{"formula": "SrSnO3", "sg": "No. 63", "xc": "r2SCAN meta-GGA", "d_max from Sr to its first coordination shell [Å]": 2.634}
{"formula": "SrMg3SnN4", "sg": "No. 8", "case": "(001)-plane biaxial strain: +0.75%", "xc": "HSE06 hybrid DFT", "d_max from Sr to its first coordination shell [Å]": 2.730, "strain along the (001) plane normal [%]": -0.770}